First-principles data

- (110)-oriented cubic CaAuBi surface, 9.7 Å slab: r2SCAN+SOC E_surf 0.69 J/m²
- Zr₃Ta₃Al₂C₄ (P3m1), Sn_Al defect (next to 6 Al, 3 Ta and 3 Zr), site fraction 1/6: r2SCAN-L DOS within ~0.4 eV of EF 0.315 states/eV per atom
- La₃Al₄Sn₂ (C2/m): optB88-vdW (remark: doubtful: it includes the strain energy of another functional's geometry) formation energy per atom -0.58 eV per atom
- PdCoO₂ delafossite, Be_Co defect, site fraction 1/7: HSE06 hybrid DFT ΔE_sub -1.37 eV